| Formula | System | Theory | Length of the new Hf-O bond in the product [Å] |
|---|---|---|---|
| α-cristobalite SiO2(101) with 4.9 single silanols per nm² | reaction O-Hf(C5H5)(NMe2)2* + O → O-HfO(C5H5)(NMe2)* + NMe2 (ligand's substitution by a radical; following O-H* + HfCp(NMe2)3 → O-Hf(C5H5)(NMe2)2* + HNMe2; the grafted Hf is bonded to one O of the surface), 1.63 nm² cell | r2SCAN+rVV10 | 1.84 |